r²SCAN gives an isolated P impurity in V2AlC MAX phase a heat of solution of P on C's site of 0.53 eV, a heat of solution of P on C's site at saturation of 2.57 eV and a change of volume by one atom of P on C's site of 9.9 Å³.

r²SCAN predicts that an isolated P impurity in V4GaC3 (P63/mmc) has a heat of solution of P on C's site of 1.83 eV, a heat of solution of P on C's site at saturation of 2.87 eV and a change of volume by one atom of P on C's site of 10.1 Å³.

r²SCAN gives a dilute P solute in Ta3C (R-3m) a heat of solution of P on C's site of -0.08 eV, a heat of solution of P on C's site at saturation of 2.59 eV and a change of volume by one atom of P on C's site of 9.7 Å³.

r²SCAN gives an isolated P impurity in TiNb3C4 (Cmmm) a heat of solution of P on C's site of 1.20 eV, a heat of solution of P on C's site at saturation of 2.23 eV and a change of volume by one atom of P on C's site of 9.9 Å³.